Computed values

Within CCSD(T)//ωB97X-D3(BJ), electron-impact ion-pair formation from gas-phase SiH$_{3}$(NCO) giving SiH$_{2}$(NCO)⁺ and H⁻ (remark: not checked against measurements) is found to have a thermochemical threshold at 0 K of 10.77 eV.
Within ωB97M-V//ωB97X-D3(BJ), the gas-phase dissociative electron attachment e⁻ + SiH2(NHtBu)2 → SiH(NHtBu)2 + H⁻ (remark: not checked against measurements) is found to have a thermochemical threshold at 0 K of 3.26 eV.
Within B2GP-PLYP-D3(BJ)//ωB97X-D3(BJ), the gas-phase ion-pair formation e⁻ + NiHI → NiH⁺ + I⁻ + e⁻ (remark: not checked against measurements) is found to have a thermochemical threshold at 0 K of 7.81 eV.
Within r²SCAN-D4//ωB97X-D3(BJ), dissociative electron capture by gaseous CH$_{2}$ClBr to give CH$_{2}$Br⁻ and atomic chlorine (remark: not checked against measurements) is found to have a thermochemical threshold at 0 K of 2.52 eV.
Within ωB97M-V//ωB97X-D3(BJ), dissociative electron attachment to gas-phase HfF$_{4}$(PH$_{3}$) yielding F⁻ and HfF$_{3}$(PH$_{3}$) (remark: not checked against measurements) is found to have a thermochemical threshold at 0 K of 3.67 eV.
Within PBE0-D3(BJ)//ωB97X-D3(BJ), dissociative electron capture by gaseous Ru(O)H to give RuH⁻ and atomic oxygen (remark: not checked against measurements) is found to have a thermochemical threshold at 0 K of 4.19 eV.
the gas-phase dissociative electron attachment e⁻ + Si(tBu)Cl3 → SiCl3⁻ + tBu was studied in PBE0-D3(BJ)//ωB97X-D3(BJ) (remark: not checked against measurements), where its thermochemical threshold at 0 K equals 0.64 eV.
the gas-phase dissociative electron attachment e⁻ + GaH2Me → GaHMe⁻ + H was studied in PBE0-D3(BJ)//ωB97X-D3(BJ) (remark: not checked against measurements), where its thermochemical threshold at 0 K equals 2.33 eV.
Within r²SCAN-D4//ωB97X-D3(BJ), dissociative electron capture by gaseous Co(CO)$_{2}$(NO)(N$_{2}$) to form the Co(CO)(NO)(N$_{2}$)⁻ anion and neutral CO (remark: not checked against measurements; the double hybrid and the other functionals disagree) is found to have a thermochemical threshold at 0 K of -0.13 eV.
the gas-phase dissociative ionization e⁻ + SbO2F → SbO2 + F⁺ + 2 e⁻ was studied in CCSD(T)//ωB97X-D3(BJ) (remark: not checked against measurements), where its thermochemical threshold at 0 K equals 21.24 eV.
the gas-phase dissociative ionization e⁻ + TiCl3(acac) → TiCl2(acac)⁺ + Cl + 2 e⁻ (acac: acetylacetonato) was studied in PBE0-D3(BJ)//ωB97X-D3(BJ) (remark: not checked against measurements), where its thermochemical threshold at 0 K equals 9.88 eV.
the gas-phase dissociative ionization e⁻ + B(CH2Ph)Cl2 → B(CH2Ph)Cl + Cl⁺ + 2 e⁻ was studied in ωB97M-V//ωB97X-D3(BJ) (remark: not checked against measurements), where its thermochemical threshold at 0 K equals 18.28 eV.
the gas-phase dissociative electron attachment e⁻ + Ni(CO)2(NCMe) → Ni(CO)2⁻ + MeCN (NCMe: acetonitrile) was studied in r²SCAN-D4//ωB97X-D3(BJ) (remark: not checked against measurements; the double hybrid and the other functionals disagree), where its thermochemical threshold at 0 K equals 0.46 eV.
Within PBE0-D3(BJ)//ωB97X-D3(BJ), the gas-phase dissociative electron attachment e⁻ + PhNMe2 → Ph⁻ + NMe2 (parent molecule: N,N-dimethylaniline) (remark: not checked against measurements) is found to have a thermochemical threshold at 0 K of 2.99 eV.
the gas-phase ion-pair formation e⁻ + Si(OMe)3(OPh) → Si(OMe)3⁺ + OPh⁻ + e⁻ was studied in ωB97M-V//ωB97X-D3(BJ) (remark: not checked against measurements), where its thermochemical threshold at 0 K equals 8.40 eV.
e + CoCl$_{2}$(OH) → OH + CoCl$_{2}$+ + 2e (dissociative ionization, gas phase) was studied in r²SCAN-D4//ωB97X-D3(BJ) (remark: not checked against measurements), where its thermochemical threshold at 0 K equals 12.47 eV.